Calculated properties

Q: What does r2SCAN+rVV10 give for HfBr4 on H-precovered Co(0001) at one monolayer, H in fcc hollows (1.19 intact molecules per nm²)?
A: The deformation energy of the surface is 0.00 eV, the deformation energy of the adsorbate is 0.00 eV, the interaction energy of the deformed adsorbate and surface is -0.54 eV, the nonlocal dispersion term of the adsorption energy is -0.45 eV, the zero-point energy change on adsorption is 0.01 eV and the highest harmonic wavenumber of the adsorbate is 277 cm-1.

Task: estimate the r²SCAN result for O vacancy near the amorphous HfO2/amorphous InGa3Zn2O8 interface (site with 2 Ga and 1 In neighbors in amorphous InGa3Zn2O8, 5.0 Å away from interface 2) (remark: one site in one model; shallow levels aren't counted; a nearby site is lower; a lower state of another sort isn't counted; includes a wider rearrangement of the stack; a lower structure may be missing).
Answer: stable charge across the gap of amorphous InGa3Zn2O8 2 e